First-principles data

crystal	symmetry	system	method	remark	net p spin on the atom (in its PAW sphere) [electrons]
monoclinic Ga$_2$O$_3$	-	complex of an aluminum-for-gallium substitution and a lithium-for-gallium substitution, charge -1, spin 1/2, on the Ga site with 4 O at a mean 1.84 Å and the Ga site with 6 O at a mean 2.00 Å, about C1 symmetry, nucleus: O with 2 Ga at 2.01 Å and 1 Li at 2.05 Å, with the most spin	HSE06	-	0.720
α-Al$_2$O$_3$	R-3c	rhodium-for-aluminum substitution, charge -1, spin 1/2, about C1 symmetry, nucleus: O with 3 Al at 1.82 to 1.99 Å and 1 Rh at 2.07 Å, 2.07 Å from the atom with the most spin	HSE06	-	0.007
quartz-type GeO$_2$	-	complex of a fluorine-for-oxygen substitution and an oxygen vacancy, charge 0, spin 1/2, about C1 symmetry, nucleus: O with 2 Ge at 1.76 to 1.77 Å, 4.38 Å from the atom with the most spin	HSE06	this charge is never the stable one	0.021
monoclinic ZrO$_2$	P2$_1$/c	complex of a gallium-for-zirconium substitution and a nitrogen-for-oxygen substitution, charge -1, spin 1/2, on the O site with 3 Zr at a mean 2.09 Å, about C1 symmetry, nucleus: O with 1 Ga at 1.93 Å and 2 Zr at 2.01 to 2.13 Å, 2.82 Å from the atom with the most spin	HSE06	this charge is never the stable one	0.008
ferroelectric orthorhombic HfO$_2$	-	complex of a nitrogen-for-oxygen substitution and a nitrogen-for-oxygen substitution, charge +1, spin 1/2, on the O site with 3 Hf at a mean 2.10 Å and the O site with 3 Hf at a mean 2.10 Å, about C1 symmetry, nucleus: O with 4 Hf at 2.14 to 2.25 Å, 3.0 Å from the atom with the most spin	HSE06	the electron may be partly the host's own	0.005
wurtzite AlN	P63mc	Be on Al's site, charge 0, spin 1/2, about C3v symmetry, nucleus: N with 3 Al at 1.88 to 1.89 Å, with the most spin	HSE06	-	0.489
MgO	Fm-3m	vanadium (V, which isn't a vacancy) on Mg's site, charge 0, spin 3/2, about Oh symmetry, nucleus: O with 5 Mg at 2.08 to 2.11 Å and 1 V at 2.14 Å, 2.14 Å from the atom with the most spin, mean of 6 alike	HSE06	-	0.010
wurtzite GaN	P63mc	Li on Ga's site next to Mg on Ga's site, charge -1, spin 1, about Cs symmetry, nucleus: N with 3 Ga at 1.96 Å and 1 Li at 2.27 Å, 3.55 Å from the atom with the most spin	HSE06	-	0.509